GGA-PBEsol predicts that Ti substituting for W in WN (P63mc) (12.5% Ti) has a unit-cell parameter a of 2.934 angstrom, a c of 6.252 angstrom, a doped-site bond distance d_avg, averaged over the 4 nearest neighbours of 2.025 angstrom and a ΔV/V (per-atom volumes) of 0.478 %.